compound  theory  remark  static relative permittivity
amorphous Zn31Sn30In29Ga10 oxide  r²SCAN  a learned potential made the glass  15.2
amorphous 53.1Ta<sub>2</sub>O<sub>5</sub>·23.9La<sub>2</sub>O<sub>3</sub>·23TiO<sub>2</sub>  r²SCAN  a learned potential made the glass  20.5
a-Si<sub>0.6</sub>Al<sub>0.21</sub>Zr<sub>0.1</sub>B<sub>0.09</sub>O<sub>1.439</sub>N<sub>0.274</sub>  r²SCAN  a learned potential made the glass  6.25
amorphous Hf70Al18Sc12 oxide  r²SCAN  a learned potential made the glass  17.8
amorphous Si80Ge14P6 oxide  r²SCAN  a learned potential made the glass  4.04
amorphous 39.1In<sub>2</sub>O<sub>3</sub>·49.6SnO<sub>2</sub>·11.3Ga<sub>2</sub>O<sub>3</sub>  r²SCAN  a learned potential made the glass  15.1
amorphous 80SnO<sub>2</sub>·14GeO<sub>2</sub>·6ZnO  r²SCAN  a learned potential made the glass  13.4
amorphous 43.9SiO<sub>2</sub>·40.5BaO·15.6B<sub>2</sub>O<sub>3</sub>  r²SCAN  a learned potential made the glass  8.94
a-Si<sub>0.71</sub>Mg<sub>0.24</sub>Ba<sub>0.05</sub>O<sub>0.437</sub>N<sub>0.849</sub>  r²SCAN  a learned potential made the glass  9.13
amorphous 34.2Ta<sub>2</sub>O<sub>5</sub>·65.8SiO<sub>2</sub>  r²SCAN  a learned potential made the glass  8.65
amorphous Ge39Si17Se44  r²SCAN  a learned potential made the glass  15.3
a-As<sub>48</sub>Se<sub>52</sub>  r²SCAN  a learned potential made the glass  11.9